DFT results

Q: What does r²SCAN give for intermetallic La₂PdZn₂ (C2/m)?
A: The bandwidth of hyperbolic dispersion is 0.00 eV and the average interband ε₂ between 800 and 2500 nm is 49.

Q: What does r²SCAN give for Sr2TiIrO6 (Fm-3m)?
A: The unscreened Drude plasma frequency ħω_p is 2.39 eV, the lowest plasmon energy ħω_pl is 1.00 eV, the width of the transparency window above the plasmon is 1.21 eV, the absorptance averaged over the solar spectrum in the opaque limit is 75 %, the T_lum (film thickness 10 nm) is 70 % and the average interband ε₂ between 800 and 2500 nm is 0.23.

Q: What does r2SCAN+rVV10 give for francium rubidium gold antimonide (FrRb₂Au₃Sb₂) (R3̄m)?
A: The occupation n_4p per Rb atom is 6.0, the VBM-referenced center of mass of the occupied Rb 4p partial DOS is -11.84 eV, the occupation n_5d per Au atom is 9.8, the VBM-referenced center of mass of the occupied Au 5d partial DOS is -3.51 eV, the occupation n_5s per Sb atom is 1.7 and the VBM-referenced center of mass of the occupied Sb 5s partial DOS is -8.60 eV.

Q: What does r²SCAN give for the 193Ir Mössbauer parameters of intermetallic Co₂NiIr (I4̄m2)?
A: The iridium isomer shift referenced to metallic iridium is 0.79 mm/s.

Q: What does r2SCAN+rVV10 give for Pb₆MoO₁₂B₂ (Cmcm)?
A: The modulus of elasticity in shear is 15.5 GPa, the elastic modulus (E) is 41.6 GPa, the Poisson's coefficient ν is 0.34, the crystallographic density Dx is 7.63 g/cc, the bulk modulus of elasticity is 44.4 GPa and the universal anisotropy index A^U is 2.4.
Experimentally, Pb6MoO12B2 (phase not stated) has a density of 7.546 g/cm³ (X-ray density, X-ray structure determination).

Q: What does r²SCAN give for manganese rhodium copper boride (Mn₂Rh₅CuB₂) (P4/mbm)?
A: The NN Rh–B separation is 2.11 angstrom, the NN Mn–B separation is 2.54 angstrom and the NN Rh–Cu separation is 2.54 angstrom.

Q: What does HSE give for rhombohedral K2LiAlF6 (R-3m)?
A: The calculated band-gap energy is 9.92 eV.

Task: estimate the r²SCAN result for Zr5TiZn6 (Cmmm).
Answer: calculated band-gap energy 0.00 eV